Simulation summary

| Crystal | Case | Method | Remark | Electronic free energy relative to AbBcBbA BcCaCcB stacking with 3×10¹³ electrons per cm² [meV per unit cell] |
|---|---|---|---|---|
| parallel bilayer of WSi2N4 midway between AbBcBbA BcCaCcB and AbBcBbA CaAbAaC stacking | sites lettered from the bottom, anions in capitals, doped by two symmetric gates, carriers at 300 K, atoms held fixed | rev-vdW-DF2 | not checked against measurements | 11.61 |